r²SCAN+rVV10 run on clean InN(10-10) surface, reaction C3H8(g) → CH(CH3)2* + H* (dissociative adsorption; CH(CH3)2 goes to the In atom and H to the N atom) at two top atoms that face each other across a trough (bare In and bare N), A = 1.61 nm² per surface cell finished: d(C–In) at the TS (bond formed) = 2.49 angstrom, d(H–N) at the TS (bond formed) = 1.35 angstrom, R(C-H) in the transition-state geometry, bond broken = 1.41 angstrom, lower bound on the imaginary frequency of the transition state = 1429 cm⁻¹